First-principles data

Crystal; Symmetry; Case; Functional; Result
monoclinic Pd₂Au₈Al; C2/m, monoclinic; -; PET-MAD-S 1.6 (machine-learned potential); energy of formation -0.13 eV per atom
rhombohedral Ba₂AuN; R3m, rhombohedral; -; SevenNet-l3i5 (machine-learned potential); "shear modulus (Hill average) 15.17 GPa; Young's modulus (Hill average) 40.07 GPa; elastic constant C11 54.60 GPa; elastic constant C12 31.02 GPa; elastic constant C13 24.26 GPa; elastic constant C33 66.46 GPa"
C15 TiCo2; Fd-3m; Hf substituting for Co, 1 in 16; N12; substitution energy 0.94 eV
monoclinic MgAg₂SiSSe₃; Cm, monoclinic; (010) face, 16.2 Å film; r²SCAN; surface energy 0.44 J/m²